Q: What does HSE03 give for the (100) surface of TaMnPt2 in I4/mmm (5.8 Å film)?
A: The theoretical band gap is 0.0 eV.